Compound; Case; Theory; Shortest P-Cu distance from the solute [Å]; Bader charge of the P solute [e]; Phosphorus solute atomic volume from Voronoi analysis [Å3]
P at the Σ27 (115)[1-10] symmetric tilt grain boundary in fcc Cu; most stable site, one solute atom per 1.00 nm²; r²SCAN; 2.44; -0.55; 11.3